r²SCAN+rVV10 predicts that LiMg₂SbP(100) in Cm has a surface energy of 0.62 J/m².
r²SCAN+rVV10 with independent particles and HSE06's gap, at long wavelengths gives W₂SiTeSe₅ in P2 a long-wave birefringence by independent particles of 0.557 and a long-wave refractive index by independent particles of 2.91.